First-principles data

At the GFN1-xTB (tight binding) level, Pb4SSe3 (P4/mmm) shows a volume of 25.3 Å^3/atom. At the r2SCAN meta-GGA level, CSi7 (R3) shows a volume of 15.9 Å^3/atom.